First-principles data

Within MACE-MPA-0 (machine-learned potential), TiMoPd4 (C2/m) is found to have a ΔH_f of -0.37 eV per atom. Within r2SCAN, RuGe2 (P4/mmm) is found to have a single-crystal elastic constant C13 of 75.39 GPa, a single-crystal elastic constant C33 of 323.7 GPa, a single-crystal elastic constant C44 of 62.73 GPa, a VRH Poisson's ratio of 0.278, an isotropic aggregate V_P of 5.399 km s⁻¹ and a transverse sound velocity v_t of the polycrystalline aggregate of 2.995 km s⁻¹. C4H12Si (Pnma) was studied in r2SCAN+D3(BJ), where its calculated band gap equals 6.33 eV. C8H26Al2N4 (P-1) (+2% biaxial strain in the (001) plane) was studied in r2SCAN+D3(BJ)-ATM, where its hole conductivity effective mass (directional harmonic mean) equals 3.236 m_e, its elastic strain energy equals 0.352 meV per atom and its average of the two in-plane principal stresses (tension taken as positive) equals 0.326 GPa. CaLa2ZrO6 (R-3) was studied in HSE06, where its ΔH_f equals -3.51 eV per atom. P (Pa-3) (at 1.5 GPa) was studied in HSEsol, where its calculated band gap equals 0.00 eV. Experimentally, P (black, Cmce) at ambient pressure has a band gap of 0.31 eV (electrical and photoconductivity measurements). VCrMnGe (F-43m) (-1.2% uniaxial strain along [110]) was studied in PBEsol+DMFT, where its largest persistent d-electron local moment in the paramagnet equals 0.700 Bohr magnetons, its maximum equal-time d-shell moment equals 2.072 Bohr magnetons and its mass enhancement m*/m equals 1.698. Within PET-OMat-S (machine-learned potential), Sm4SbSe3 (I4/mmm) ((001) in-plane biaxial strain of -1%) is found to have an elastic strain energy of 3.153 meV per atom and an average of the two in-plane principal stresses (tension taken as positive) of -1.906 GPa.